First-principles data

bare α-Al2O3(0001), ordered monolayer of the amine C4H11N (R-NH2 → RNH2*, R = butyl), 5.11 molecules per nm², 1 per cell by rev-vdW-DF2 (remark: this kind of calculation missed its lab check; such tilts were far too large) → inclination of the molecular tails to the surface normal 30 deg
Si(100)-(2×1), with one OH and one H on each dimer, and every OH on the same side of the row by HSE06//r²SCAN+rVV10 (remark: a thin slab's edges, which may be those of its other face) → E_VBM vs. vacuum level -5.15 eV, CBM vs. vacuum -3.41 eV
bare TiN(100) surface, MoO2Cl2 adsorbed on a full inhibitor layer of benzenethiol (bound by PhSH → C6H5S* + ½ H2; 2.8 per nm²), simulation cell cross-section 1.78 nm² by transition-state theory on rev-vdW-DF2//r²SCAN+rVV10 (remark: not checked against measurements; with estimated vibrations) → activation energy of non-dissociative desorption at 400 °C (Arrhenius) 1.00 eV, log10 of the molecular desorption rate constant in s⁻¹ at 250 °C 9.4, log10 of the molecular desorption rate constant in s⁻¹ at 400 °C 11.6, log10 of the molecular desorption rate constant in s⁻¹ at 550 °C 13.0
amorphous oxide of Ga and Zn in the atomic ratio 1:2, Zn atom (neighbours O at 1.89, 1.90, 2.06, 2.22 and 2.39 Å; nearest metal Ga at 2.75 Å; 2.97 Å from the defect) at interstitial H (charge 0; as H on metal; nearest metals Zn at 1.7 Å, Zn at 1.9 Å, Zn at 2.9 Å, Zn at 3.0 Å and Ga at 3.1 Å) by r²SCAN (remark: a learned potential made the glass; the isotropic part lacks core polarization; this form is never the stable one in HSE06) → ⁶⁷Zn isotropic hf coupling -9.2 MHz, smallest-magnitude principal value of the ⁶⁷Zn hyperfine tensor -8.1 MHz, ⁶⁷Zn hyperfine coupling Ayy (intermediate-magnitude principal value) -8.7 MHz, ⁶⁷Zn hyperfine principal value (largest in magnitude) -10.8 MHz
bare CoSi2(111), ending in a Si-Co-Si trilayer, reaction Hf(NMe2)4 → C8H23HfN4* + H* (by C-H scission; Hf(NMe2)4 = tetrakis(dimethylamido)hafnium), 1.10 nm² cell by optB88-vdW//r²SCAN+rVV10 (remark: r2SCAN+rVV10 missed its lab check on barriers) → activation energy Ea referenced to the adsorbed state 1.29 eV, apparent barrier (transition state vs. separated reactants) -1.78 eV
neutral loss of H2O on electron ionization of gaseous CoCl2(OH2) (products: CoCl2⁺ + H2O + 2 e⁻) by B2GP-PLYP-D3(BJ)//ωB97X-D3(BJ) (remark: not checked against measurements) → thermodynamic threshold (T = 0 K) 11.33 eV
W (wolfram) (Im-3m, No. 229), step running along the [001] direction on the (110) facet, no reconstruction, monolayer-high, from the (320) vicinal surface with 11.2 Å wide terraces by GGA-PBEsol (remark: such dipoles came out smaller than the few measured ones) → electric dipole moment of one repeat length of step (positive for work function change ΔΦ < 0) 0.292 D
non-crystalline In–Ga–Zn oxide with [In]:[Ga]:[Zn] = 1:2:1, O atom (neighbours Ga at 1.90 Å (which has 4 O), Ga at 1.90 Å (4 O), Ga at 1.92 Å (3 O); 2.55 Å from the defect) at an O vacancy (charge +1; the missing O was bonded to 1 In, 1 Ga and 1 Zn; nearest metals Ga at 1.9 Å, Zn at 2.3 Å, In at 2.5 Å, Ga at 3.2 Å and Zn at 3.2 Å) by r²SCAN (remark: not checked against measurements; a learned potential made the glass; this form is never the stable one in HSE06) → isotropic hyperfine interaction constant of the ¹⁷O nucleus -103 MHz, principal ¹⁷O hyperfine coupling constant of smallest magnitude -93.0 MHz, principal value of A(¹⁷O) with the second-largest magnitude -93.0 MHz, ¹⁷O hyperfine coupling Azz (largest-magnitude principal value) -122 MHz
aminated (001) surface of monoclinic HfO2, with 3.8 bridging NH2 and 3.8 bridging OH per nm², etch step *Hf + *OH + HF(g) → *Hf-F + H2O(g) (HF turning OH into H2O), 1.06 nm^2 surface supercell by RPBE//r²SCAN+rVV10 (remark: not checked against measurements; other bonds change too; the surface is metastable, as it has a lower form) → E_rxn, isolated reactants to isolated products -0.50 eV, reaction energy from the separated reactants to the adsorbed products, before desorption -0.09 eV, E_des of the gaseous product -0.41 eV
tetragonal perovskite lead titanium oxide, Zr on the Pb site by r²SCAN with HSE06 band edges (remark: a further charge may be stable) → highest thermodynamically stable charge state 2 e, minimum stable charge state 0.00 e
TiSi (titanium monosilicide) (Pnma, No. 62), unsupported 0.91-nm-thick nanosheet with (010) faces, made, 5 monolayers by RPBE on rescaled r²SCAN geometries → Fermi-level DOS per atom 0.342 states/(eV atom)
Ga-doped rocksalt Al0.75Sc0.25N with 33.3% of the cation sites substituted, cell and ions relaxed to zero stress, single Al20Ga16Sc12N48 SQS cell by r²SCAN+rVV10 → average Bader charge of Ga 1.73 e, average Bader charge of Sc 1.91 e, average Bader charge of Al 2.52 e, average Bader charge of N -2.10 e